Computed values

PbTe2 (I4/mcm), (100) surface, 10.3 Å film / hybrid DFT (HSE06) (remark: doubtful: it includes the strain energy of another functional's geometry) / surface energy 0.3 J/m²
silicon monotelluride (C2), freestanding sheet, 2L / HSEsol / calculated smallest direct gap 1.134 eV
Ir$_2$Al$_3$ (P$\bar{3}$m1) / LAK / density of states within about 0.4 eV of the Fermi level 0.463 states/eV per atom
Pt$_3$AuSb$_8$ (R$\bar{3}$) / r²SCAN+SOC / calculated band gap 0.0 eV
Ni$_7$RhAl$_8$ (Fd$\bar{3}$m), dopants far apart / DFT (r2SCAN) / density of states within about 0.4 eV of the Fermi level 0.432 states/eV per atom / interaction energy of the pair (negative for attraction) 0.037 eV
SrLuF$_5$ (C2/c) / AM05 (remark: doubtful: it includes the strain energy of another functional's geometry) / formation energy -4.1 eV per atom
stannite copper cadmium tin selenide (I$\bar{4}$2m), point defect $\mathrm{Pd_{Cu}}$, dopant: Pd, 25% / hybrid DFT (HSE06) / calculated widest gap near the Fermi level 0.537 eV / calculated gap between filled and empty levels 0.000 eV [observed: undoped Cu2CdSnSe4 (stannite, I-42m): band gap = 0.94 eV (300 K, direct, average or recommended value)]
AgCdHgAlTe$_4$ (I$\bar{4}$) / DFT (r2SCAN) / mean electron effective mass 0.09 electron masses
Ru$_2$ZnAl$_3$(110) slab (P4/mmm), 8.8 Å thin film / r²SCAN-L / work function 4.5 eV
Y$_2$Pd$_4$GaSn$_3$ (C222), point defect $\mathrm{Pt_{Pd}}$ (site 2 of 3), substitution level 1/12 / rev-vdW-DF2 (remark: doubtful: it includes the strain energy of another functional's geometry) / substitution energy -0.1 eV
Ge$_2$As$_2$Te$_5$ (P$\bar{3}$m1), point defect $\mathrm{Sb_{As}}$, substitution level 1/8 / r²SCAN+rVV10 / calculated widest gap near the Fermi level 0.305 eV / calculated gap between filled and empty levels 0.305 eV
TiAl3-type Pd3In (I4/mmm), Ga substituting for In, 1 in 8 / DFT (LDA) (remark: doubtful: the average over energy may be far from the value at the Fermi level itself, and can even change the other way) / density of states within about 0.4 eV of the Fermi level 0.547 states/eV per atom
Ca4Cd2AsPSb2 (Cm) / DFT (r2SCAN) / mean distance from As to its 6 nearest neighbours 2.877 Å / mean distance from P to its 6 nearest neighbours 2.831 Å
Y2RuFe3 (P63/mmc), (10-10) surface, 8.7 Å film / hybrid DFT (HSE06) (remark: doubtful: it includes the strain energy of another functional's geometry) / surface energy 1.1 J/m²
TiNiCuZn (F$\bar{4}$3m), point defect $\mathrm{Fe_{Cu}}$, substitution level 1/8 / hybrid DFT (HSE06) / density of states within about 0.4 eV of the Fermi level 0.483 states/eV per atom
La$_3$IrO$_7$ (Cmcm) / HISS / largest spin moment on one atom 1.124 μB